Crystal	Case	Functional	Remark	Result
NaCl-type CaO with 4 Zn substituted for Ca per 16 formula units	single SQS cell clamped at its stress-free shape and volume, P1 space group, pseudocubic setting with a ≤ b ≤ c, one domain, T = 0 K	r2SCAN+rVV10 with PBEsol's Born charges and ε∞	this method missed its lab check; functionals give different space groups; its force constants are noisier than usual	avg. static dielectric constant κ 28.1; total (electronic + ionic) dielectric constant along a 30.8; static εr along b 31.4; zero-frequency relative permittivity for E ∥ c 22.0
tetragonal (P42/nmc) ZrO2 with N on 1.56% and Cl on 1.56% of the anion sites	Zr32O62NCl supercell, cell shape and volume relaxed to zero stress	LDA	the same calculation in r2SCAN+rVV10 missed its lab check; functionals disagree widely	εr^S (static, mean) 44.7; smallest principal component of the clamped static dielectric tensor 21.0; middle principal static relative permittivity at fixed strain 54.4; highest principal static k value at fixed strain 58.6
a (110) superlattice of perovskite SrTiO3 and SrZrO3	2 and 2 cation planes in turn, stress-free, space group Pc, pseudocubic axes a ≤ b, single domain at 0 K and fixed strain	r2SCAN+rVV10 with PBEsol's Born charges and ε∞	this method missed its lab check; the cell is polar, so this may be a frozen ferroelectric's response; omits the quantum motion that keeps real SrTiO3 non-polar	avg. static dielectric constant κ 54.1; static permittivity ε⊥ perpendicular to the layers 71.6; total (electronic + ionic) dielectric constant along a 66.3; static εr along b 66.3; zero-frequency relative permittivity for E ∥ c 29.8
HfO2:(Sr,Ta) in the polar Pca2₁ phase, on 6.25% and 12.5% of cation sites respectively	unstressed, disorder represented by a single Hf26Ta4Sr2O64 quasirandom cell	HSE06	-	εr^S (static, mean) 24.4; εaa(0) at fixed strain, a being the long axis 20.1; constant-strain static dielectric constant, b-axis component 28.0; static dielectric constant along the polar c axis at fixed strain 25.3
Gd,Ti-codoped m-Hf0.5Zr0.5O2 (P21/c), 6.25% Gd and 3.12% Ti per cation site, compensating V_O on 1.56% of O sites	unstressed, disorder represented by a single Zr15Hf14Gd2TiO63 quasirandom cell	PBEsol	-	εr^S (static, mean) 19.7; smallest principal component of the clamped static dielectric tensor 16.7; middle principal static relative permittivity at fixed strain 20.2; highest principal static k value at fixed strain 22.1
rutile cell of 12 TiO2 formula units in which 4 Zn and 8 Sb occupy Ti sites	minimum-energy arrangement found, unstressed, SG P42/mnm, parent rutile axes a ≤ b, single domain, T = 0 K, fixed strain	r2SCAN+rVV10 with PBEsol's Born charges and ε∞	this method missed its lab check; undoped rutile TiO2 comes out much too soft	avg. static dielectric constant κ 12.2; total (electronic + ionic) dielectric constant along a 13.1; static εr along b 13.1; zero-frequency relative permittivity for E ∥ c 10.4
monoclinic (P21/c) ZrO2 with Ca on 6.25% of the cation sites and Nb on 12.5% of the cation sites	stress-free, one quasi-random Zr26Nb4Ca2O64 cell	PBEsol	-	εr^S (static, mean) 21.9; smallest principal component of the clamped static dielectric tensor 17.6; middle principal static relative permittivity at fixed strain 23.0; highest principal static k value at fixed strain 25.3
anatase TiO2 with 1 In for Ti and 1 Cl for O in 16 formula units	lowest arrangement found, stress-free, space group Pm, the ideal anatase cell's axes a ≤ b, single domain at 0 K and fixed strain	r2SCAN+rVV10 with PBEsol's Born charges and ε∞	this method missed its lab check; the cell is polar, so this may be a frozen ferroelectric's response	avg. static dielectric constant κ 65.1; total (electronic + ionic) dielectric constant along a 77.3; static εr along b 91.6; zero-frequency relative permittivity for E ∥ c 26.4
perovskite SrTiO3 with 4 Ba for Sr in 8 formula units	one quasi-random cell, (111) film at 0% biaxial strain, space group Cc, pseudocubic axes a ≤ b ≤ c, single domain at 0 K and fixed strain	PBEsol	the same calculation in r2SCAN+rVV10 missed its lab check; for one orientation of the dopants; the cell is polar, so this may be a frozen ferroelectric's response; omits the quantum motion that keeps real SrTiO3 non-polar	avg. static dielectric constant κ 114; static k value in the film thickness direction 134; total (electronic + ionic) dielectric constant along a 129; static εr along b 106; zero-frequency relative permittivity for E ∥ c 106
Pca21 HfO2 with S replacing 3.12% of the anions	Hf32O62S2 supercell, cell shape and volume relaxed to zero stress	r2SCAN+rVV10	-	εr^S (static, mean) 21.9; εaa(0) at fixed strain, a being the long axis 19.8; constant-strain static dielectric constant, b-axis component 23.3; static dielectric constant along the polar c axis at fixed strain 22.8
tetragonal (P42/nmc) ZrO2 with Y on 6.25% of the cation sites and Mo on 3.12% of the cation sites	stress-free, one quasi-random Zr29Y2MoO64 cell	LDA	the same calculation in r2SCAN+rVV10 missed its lab check	εr^S (static, mean) 35.5; smallest principal component of the clamped static dielectric tensor 23.8; middle principal static relative permittivity at fixed strain 40.7; highest principal static k value at fixed strain 42.0
HfO2:(Ba,W) in the polar Pca2₁ phase, on 6.25% and 6.25% of cation sites respectively	unstressed, disorder represented by a single Hf28Ba2W2O64 quasirandom cell	LDA	-	εr^S (static, mean) 25.2; εaa(0) at fixed strain, a being the long axis 22.1; constant-strain static dielectric constant, b-axis component 28.9; static dielectric constant along the polar c axis at fixed strain 24.6
tetragonal (P42/nmc) Hf0.5Zr0.5O2 with Y on 9.38% of the cation sites and V on 9.38% of the cation sites	stress-free, one quasi-random Hf13Zr13Y3V3O64 cell	HSE06	the same calculation in r2SCAN+rVV10 missed its lab check; the tetragonal cell is distorted, and is tetragonal only on average	εr^S (static, mean) 36.5; smallest principal component of the clamped static dielectric tensor 24.6; middle principal static relative permittivity at fixed strain 38.3; highest principal static k value at fixed strain 46.6
Y/V co-substituted HfO2 (monoclinic, P21/c) with cation fractions of 9.38% and 9.38%, respectively	unstressed, disorder represented by a single Hf26Y3V3O64 quasirandom cell	LDA	-	εr^S (static, mean) 22.6; smallest principal component of the clamped static dielectric tensor 17.5; middle principal static relative permittivity at fixed strain 24.3; highest principal static k value at fixed strain 25.9
Hf0.5Zr0.5O2:(La,Ta) in the polar Pca2₁ phase, on 6.25% and 6.25% of cation sites respectively	(001) film, in-plane biaxial strain +2%, a single quasi-random Hf14Zr14La2Ta2O64 configuration	r2SCAN+rVV10	not checked against measurements	εr^S (static, mean) 28.4; static relative permittivity εr along the film normal at constant strain 29.0; average high-frequency dielectric constant ε∞ 4.91; εaa(0) at fixed strain, a being the long axis 22.4; constant-strain static dielectric constant, b-axis component 33.7; static dielectric constant along the polar c axis at fixed strain 29.0
B-doped rock-salt MgO (2 B replacing Mg, 1 Mg vacancy, 16 formula units)	lowest arrangement found, stress-free, space group Fmm2, pseudocubic axes a ≤ b ≤ c, single domain at 0 K and fixed strain	LDA	the same calculation in r2SCAN+rVV10 missed its lab check; r2SCAN+rVV10 misses the rise in permittivity seen in real (Be,Mg)O films	avg. static dielectric constant κ 9.29; total (electronic + ionic) dielectric constant along a 8.35; static εr along b 8.35; zero-frequency relative permittivity for E ∥ c 11.2